Crystal & Symmetry & Method & Result \\
\hline
CsNaF2 & P4/nmm & r2SCAN+rVV10 & density 4.22 g/cc; energy above the convex hull of competing phases 20 meV/atom; crystal binding energy relative to isolated atoms 3.85 eV per atom \\
TiAsTe & Immm & r2SCAN & density 6.83 g/cc; energy above the convex hull of competing phases 14 meV/atom; crystal binding energy relative to isolated atoms 4.03 eV per atom; Fermi-level density of states 0.12 per eV per atom \\
Ca2Cu(PO4)2 & C2/m & r2SCAN+U & density 3.32 g/cc; energy above the convex hull of competing phases 10 meV/atom \\
Li3MgZn & Cmcm & r2SCAN & density 2.06 g/cc; energy above the convex hull of competing phases 36 meV/atom; crystal binding energy relative to isolated atoms 1.65 eV per atom; Fermi-level density of states 0.37 per eV per atom \\